Calculated properties

formula; space group; system; theory; remark; result; observed
insertion reaction GeCl₄ + SiF₂ → GeCl₃SiClF₂ in the gas phase; -; -; ωB97X-D3(BJ); -; "molar activation entropy from infinitely separated reactants along the singlet reaction path at 1 bar and 298 K -155.5 J/(mol K); ΔZPE‡ (singlet, relative to separated reactants) 3.3 kJ/mol"; -
the aqueous cleavage of the Ge-Si bond of GeH(SiH3)2-SiH3 (a cluster model of SiGe) by F⁻; -; 3 further explicit waters, etchant at 1 mol/L, direct path with no adduct; ωB97M-V/SMD//B3LYP-D4; this method missed its lab check; "ΔE_elec of the reactant complex vs. separated reactants -23.7 kJ/mol; electronic energy of the first transition state relative to the separated reactants (Ge-F forms, Ge-O forms and Ge-Si breaks) 114.0 kJ/mol; electronic energy of the intermediate (bond cleaved, new group on the center) relative to the separated reactants 105.9 kJ/mol; electronic energy of the second saddle point (H transfer) relative to the separated-reactant asymptote 127.3 kJ/mol; product complex (PC) electronic energy relative to infinitely separated reactants 7.6 kJ/mol"; -
TiCpCl3 adsorbed on Si-terminated C49-TiSi2(021) (axes a < c < b); -; -; rev-vdW-DF2; this method missed its lab check on binding energies; "adsorption Gibbs free energy ΔG_ads(T, p) at T = 200 °C and p = 10 Pa, harmonic approximation 0.83 eV; adsorption Gibbs free energy ΔG_ads(T, p) at T = 300 °C and p = 10 Pa, harmonic approximation 1.09 eV; adsorption Gibbs free energy ΔG_ads(T, p) at T = 400 °C and p = 10 Pa, harmonic approximation 1.35 eV"; -
the reaction ZnCl* → Zn* + Cl* on Cu(111); -; -; RPBE//rev-vdW-DF2; this method puts whole depositions too far uphill; ΔE of reaction with adsorbates at infinite separation 0.60 eV; -
reaction HF + GeH(GeH₃)(SiH₃)₂ → GeHF(GeH₃)(SiH₃) + SiH₄ in aqueous solution; -; undissociated molecules at 1 mol/L in pure water, no explicit solvent; r2SCAN-D4/SMD//B3LYP-D4; "checked against only a few measurements; the continuum hydrates HF too weakly"; ΔG_rxn at 25 °C -24.6 kJ/mol; -
gas-phase reaction [SnI2]2 → 2 SnI2; -; -; a collision-limit estimate on PBE0-D3(BJ); not checked against measurements; "maximum possible log10 k∞ at 200 °C, k∞ in s⁻¹ 6.4; maximum possible log10 k∞ at 300 °C, k∞ in s⁻¹ 8.7; maximum possible log10 k∞ at 400 °C, k∞ in s⁻¹ 10.3"; -
clean monoclinic HfO₂(001); -; ordered monolayer of the phosphonic acid C6H7O3P (R-PO(OH)2 → RPO3H* + H*, R = phenyl, H* on a surface anion), 3.79 molecules per nm², 2 per cell; r2SCAN+rVV10 on rev-vdW-DF2 geometries; "not checked against measurements; includes a rearrangement of the surface"; reaction energy per molecule relative to the uncoated surface and gas-phase molecules (negative = favorable) -4.09 eV; -
gaseous VF4⁺; -; singlet, cation of: vanadium tetrafluoride; ωB97X-D3(BJ); -; "distance from central V to ligand F 1.643 Å; smallest F–V–F valence angle 109 °; largest ∠F–V–F 110 °"; -
F–P bond scission of PF* to F* + P* over the Si termination of Mo₃Si(110); -; -; rev-vdW-DF2; this method missed its lab check; activation energy (Ea) relative to the adsorbed reactant state 0.01 eV; -
In-Ga-Zn oxide (amorphous, 2:1:2 metal atomic ratio); -; O atom (neighbours Ga at 1.91 Å (which has 5 O), Zn at 1.99 Å (4 O), In at 2.17 Å (5 O), In at 2.30 Å (6 O)), defect-free, quenched sample 3, 1 eV broadening, energy scale calibrated to ZnO's measured peak; r2SCAN with half a core hole; "not checked against measurements; a learned potential made the glass"; "absolute height of the 1st of 2 peaks in the oxygen K-edge absorption spectrum 1.19 Mb; O K-edge absorption cross section at the 2nd of 2 peaks 1.18 Mb"; -
reaction HF + SiF(OSiH₃)₃ → SiF₂(OSiH₃)₂ + SiH₃(OH) in aqueous solution; -; undissociated molecules at 1 mol/L in pure water, no explicit solvent; LC-ωPBE-D3(BJ)/SMD//B3LYP-D4; "checked against only a few measurements; the continuum hydrates HF too weakly"; ΔG_rxn at 25 °C -19.7 kJ/mol; -
bare Pnma-NiSi(010) (shortest cell edge along b); -; "Si atom (bonded to 3 Cl and Si; one of 2 alike) of intact adsorbed Si2Cl6, coverage 0.89 per nm²"; RPBE ΔSCF on r2SCAN+rVV10 geometries; "its lab check passed, but had no case like this; the thin slab distorts; the surface is metastable, as it has a lower form; at best metastable, as a reacted form is lower"; "Si 2p3/2 binding energy (referenced to the Fermi level, calibrated to one measured line) 102.90 eV; Si 2p3/2 binding energy shift relative to the substrate peak 3.22 eV"; -
polar orthorhombic (Pca21) ZrO₂ with Sr on 6.25% of the cation sites and Mo on 6.25% of the cation sites; -; stress-free, one quasi-random Zr28Sr2Mo2O64 cell, single domain, axis 1 the long one and 3 along the polarization as counted from fluorite; DFT-PBEsol; not checked against measurements; "C11 282 GPa; C22 332 GPa; C33 327 GPa; C23 112 GPa; C13 88 GPa; C12 109 GPa"; -
ZnInGaO4; R3m; Cr on Ga's site, ordered model, charge +1, 2 unpaired electrons; DFT (r2SCAN); -; "shortest Cr–O distance around Cr (×3) 1.81 Å; Cr–O stretching force constant for the 3 nearest O neighbors 14.9 eV/Å²; Cr–O distance (4th nearest O atom) 1.94 Å; spring constant along the line from chromium to the 4th closest oxygen atom 4.0 eV/Å²; Cr–O distance (5th nearest O atom) 1.97 Å; spring constant along the line from chromium to the 5th closest oxygen atom 3.6 eV/Å²"; -
diamond cubic elemental silicon; -; Nbᵢ, net spin 2 μB at charge +1 and 1 μB at charge 0; DFT (r2SCAN); this method missed its lab check; "ε(+/0) − Ev 0.32 eV; Ec − ε(+/0) 0.45 eV"; Si (Fd-3m): defect level above the valence band 0.62 eV (for Nb, donor, interstitial), defect level below the conduction band 0.62 eV (single crystal, for Nb, donor, interstitial, DLTS)
aluminium; Fm-3m; brittle cleavage along a (111) sheet of As solutes occupying Al lattice sites, 3.63 As per nm² or 1 per 4 primitive cells of the plane, neutral cell, cut between atomic planes 2.30 Å apart; RPBE on rescaled r2SCAN geometries; not checked against measurements; relaxed cleavage energy (sum over both faces) 1.068 J/m2; -